Calculated properties

Formula & Space group & System & Functional & Remark & Result \\
\hline
bilayer of GaSe-type Ga2SeTe (Se-Ga-Ga-Te from the bottom) on ZrSe2 in AbC AbbA stacking & - & bottom-up stacking notation, uppercase anions, strained into a commensurate 1×1 cell & HSE06-D3(BJ) on r2SCAN+rVV10 geometries & not checked against measurements & out-of-plane potential difference (top minus bottom, in vacuum) 331.1 mV \\
trigonal Ta2C & P-3m1, trigonal & one B atom captured by the C monovacancy & RPBE on rescaled r2SCAN geometries & not checked against measurements & log10 of the vacancy concentration per host atom required to trap 50% of the B at 100 °C -37.9; log10 of the vacancy concentration per host atom required to trap 50% of the B at 400 °C -21.1; log10 of the vacancy concentration per host atom required to trap 50% of the B at 800 °C -13.2 \\
amorphous InZnO_x (In/Zn = 1/1) & - & O atom (bonded to 1 In and 3 Zn at 1.98 to 2.24 Å), quenched structure 7, no defects & r2SCAN with semicore states & such values missed their lab check; a learned potential made the glass; the sign means little, as η is near 1 & ¹⁷O quadrupole coupling constant (C_Q) 2.60 MHz \\
cubic ordered In0.25Al0.75P & P-43m, cubic & W_In defect, ordered alloy & HSE06 hybrid DFT & - & zero-phonon energy for hole capture at a centre of charge 0 1.55 eV; structural relaxation energy after a defect of charge 0 captures a hole 0.12 eV; PL band maximum ħω_max for radiative capture of a VBM hole in charge state 0 1.43 eV; PL band width W(300 K) for hole capture by the 0 state 0.19 eV \\
tetragonal ZrSiO4 & I4_1/amd, tetragonal & Va_Zr defect, N↑ − N↓ equivalent to 1 μB at q = +1 and 0 μB at q = 0 & DD-r2SCAN & the carrier changes its orbital on the way; from an extrapolated curve; such barriers missed their lab check, and real ones can be far lower & classical barrier to hole trapping by the defect in charge state 0, from configuration-coordinate curves 0.02 eV \\
NbI5 on NbSi2(10-12) with Si termination and an Cl precoverage of 7.8 per nm² & - & A = 1.53 nm² & r2SCAN+rVV10//rev-vdW-DF2 & the same calculation in rev-vdW-DF2 missed its lab check on clean surfaces; the surface itself rearranges; the layer rearranges into a lower form than its reference; an adsorbed state may be short-lived; it may split as it lands; the layer has a lower arrangement that the search missed; it binds differently on the clean surface & change in adsorption energy relative to the clean surface (positive = weaker binding) 2.96 eV \\
the gas-phase abstraction WOF4 + GeH3 → WOF3 + GeH3F & - & - & transition-state theory with Eckart tunneling on r2SCAN-D4//ωB97X-D3(BJ) & not checked against measurements; strong spin-orbit coupling is left out & log10 k at 100 °C (high-pressure limit, k in cm³ molecule⁻¹ s⁻¹) -13.8; log10 k at 200 °C (high-pressure limit, k in cm³ molecule⁻¹ s⁻¹) -13.5; log10 k at 300 °C (high-pressure limit, k in cm³ molecule⁻¹ s⁻¹) -13.3; log10 k at 400 °C (high-pressure limit, k in cm³ molecule⁻¹ s⁻¹) -13.2 \\
alpha-cristobalite SiO2 (101) surface carrying 4.9 × 10¹⁴ single silanols/cm² & - & band of the torsion of OH bonded to Si (the 3rd highest in wavenumber of 3 such; one mode per cell) at the reacting site after the step O-Mo(NMe2)3* → O-MoH(NMe2)2* + MeN=CH2 (earlier: Mo(NMe2)4 binds at O-H and loses NMe2 as HNMe2), simulation cell of 1.6 nm² & rev-vdW-DF2 & not checked against measurements; the product may have lower forms & IIR per cell (E ⊥ surface) 0.5 km/mol \\
the reaction Ir(MeCp)(cod)* → Ir(cod)* + (MeCp)* on Ir(111) precovered with 7.4 O per nm² & - & 1.61 nm² cell, cod: 1,5-cyclooctadiene & r2SCAN+rVV10//rev-vdW-DF2 & the same calculation in rev-vdW-DF2 missed its lab check on clean surfaces' barriers; DFT didn't follow the whole path; it binds differently on the clean surface; the clean surface's value is doubtful & transition-state energy relative to that on the clean surface, both referenced to the gas phase 0.71 eV \\
α-In2Se3-prototype monolayer AlInSSe2 (top to bottom Se-In-S-Al-Se) & - & relative to the polar form with its fourfold metal at the bottom, AbCaB form (both metals sixfold, middle anion centred), on the polar lattice & r2SCAN+rVV10 & not checked against measurements & energy measured from that of the polar configuration 561.14 meV per 5-atom cell \\
W(110), with half a layer of O in threefold hollows (2×1) & - & C atom (in C5MoO5; bonded to O and Mo; one of 5 alike) of reacted Mo(CO)6 (split into C5MoO5 (on O) and CO (on W)), coverage 0.88 per nm² & PBEsol ΔSCF on r2SCAN+rVV10 geometries & not checked against measurements; other products may be lower & C 1s core-level shift (work function of the adsorbate-free surface added) with respect to C bound to O and Mo in gaseous molybdenum hexacarbonyl -2.14 eV \\
hydroxylated wurtzite ZnO(10-10) with 3.0 terminal OH, 3.0 bridging OH and 3.0 H2O per nm² & - & C atom (in C3H9Si; bonded to 3 H and Si; one of 3 alike) of the adsorbed product of the step O-H* + SiMe3(NMe2) → O-SiMe3* + HNMe2, surface coverage 0.75 nm⁻² & r2SCAN on r2SCAN+rVV10 geometries & the product may have lower forms & net Bader charge of the carbon atom in the ground state -0.73 e; final-state Bader charge of C, including the core-hole charge -1.38 e; change in adsorbate Bader electron population from the ground state to the core-hole state (overestimates electron transfer) 0.09; max–min spread in initial-state C 1s chemical shifts among like atoms 0.08 eV \\